Computed values

- Ga3 In2 P3 Se2 Te1 in Pmm2, orthorhombic: SCAN (remark: doubtful: it includes the strain energy of another functional's geometry) formation energy -0.46 eV per atom
- SrAgIn2Sn in I4mm: DFT (PBEsol) formation energy -0.40 eV per atom
- MoCu2 in I4/mmm: HSE06 hybrid DFT formation energy 0.26 eV per atom
- Ag2 Se2 Sr1 in I4/mmm, tetragonal: rSCAN (remark: doubtful: it includes the strain energy of another functional's geometry) formation energy -0.93 eV per atom
- Ru2TaNbN4 in P3m1: DFT (PBEsol) formation energy -0.28 eV per atom
- Al1 Cu2 Pt1 in F-43m, cubic: MS-PBEl formation energy -0.50 eV per atom
- Al3GaP2AsSb in Pmm2: DFT (PBEsol) formation energy -0.34 eV per atom
- ordered Hf0.5Zr1.5Au in P4mm, tetragonal: r²SCAN+SOC formation energy -0.49 eV per atom
- As3 Bi1 Cd2 Pb2 in C2, monoclinic: PET-MAD-S 1.6 (machine-learned potential) formation energy -0.01 eV per atom
- AuGaSTe in Cc: MACE-MPA-0+D3(BJ) (machine-learned potential) formation energy -0.29 eV per atom
- Ag1 H2 N1 in P-42_1m, tetragonal: rVV10 formation energy 0.20 eV per atom
- Mo1 P2 V1 in Pmm2, orthorhombic, 3:3 superlattice: OFR2 (remark: doubtful: it includes the strain energy of another functional's geometry) formation energy -0.76 eV per atom
- Cd4 Pb1 S4 Se1 in R3m, rhombohedral: optB86b-vdW (remark: doubtful: it includes the strain energy of another functional's geometry) formation energy -0.60 eV per atom
- ordered Zn0.25Cd0.75AsP in P1, triclinic: PET-MAD-S 1.6 (machine-learned potential) formation energy -0.13 eV per atom
- Bi1 Cl6 Cs1 Cu2 in R-3, rhombohedral: SevenNet-0 (machine-learned potential) formation energy -1.07 eV per atom
- C3 Hf1 Si2 in Imm2, orthorhombic: DFT (PBEsol) formation energy -0.08 eV per atom
- ordered Ga0.6Al0.4P0.6As0.4 in R3m, rhombohedral: DFT (PBEsol) formation energy -0.42 eV per atom
- Fe1 Ge3 Rh4 in P4/mmm, tetragonal: r2SCAN meta-GGA formation energy -0.27 eV per atom
- Bi1 Ga2 Rh4 Sb1 Ta4 in I-4, tetragonal: DFT-LDA (remark: doubtful: it includes the strain energy of another functional's geometry) formation energy -0.39 eV per atom
- Ti4C2SiSn in P-6m2: HSE06 hybrid DFT (remark: doubtful: it includes the strain energy of another functional's geometry) formation energy -0.87 eV per atom
- Ca2 Ga1 Li3 in Cm, monoclinic: PET-OMat-S (machine-learned potential) formation energy -0.15 eV per atom
- Bi1 In1 Te2 in R-3m, rhombohedral: DFT-LDA (remark: doubtful: it includes the strain energy of another functional's geometry) formation energy -0.21 eV per atom
- ordered Cs0.5Rb0.5CaP in P4mm, tetragonal: HSE06 hybrid DFT formation energy -0.85 eV per atom
- Pd6In3Tl2Ga in Cmmm: SOGGA11 formation energy -0.38 eV per atom
- Al1 Hg1 Sc1 Zn1 in F-43m, cubic: r2SCAN meta-GGA formation energy -0.24 eV per atom
- Al2 Ni4 Sc1 Ti1 in P4/mmm, tetragonal: r²SCAN+rVV10 formation energy -0.64 eV per atom
- MgAgS2O6 in C2/m: r²SCAN+D3(BJ) formation energy -1.48 eV per atom
- BeAg2SnTe4 in I-42m: r2SCAN meta-GGA formation energy -0.21 eV per atom
- Ga1 La1 Zn1 in Imm2, orthorhombic: r2SCAN meta-GGA formation energy -0.61 eV per atom
- Be5 Zn1 in F-43m, cubic: DFT-LDA formation energy 0.06 eV per atom
- rock-salt TiN in Fm-3m: DFT (PBEsol) formation energy -1.95 eV per atom; vs measured: formation enthalpy -336.6 kJ/mol (NaCl type)
- B1 Zr2 in R3m, rhombohedral: DFT-LDA (remark: doubtful: it includes the strain energy of another functional's geometry) formation energy -0.47 eV per atom